{"compound": "TiCl4 adsorbed on hydroxylated α-Al2O3(0001), with 5.1 terminal OH and 5.1 bridging OH per nm²", "system": "coverage 0.73 per nm², intact", "method": "r2SCAN+rVV10", "shortest bond from adsorbate Cl to surface Al [Å]": 2.37, "shortest bond from adsorbate Ti to surface O [Å]": 1.91, "shortest hydrogen bond donated by surface O-H groups, H···Cl distance [Å]": 2.23, "largest adsorption-induced change in Ti-Cl bond length [Å]": 0.389}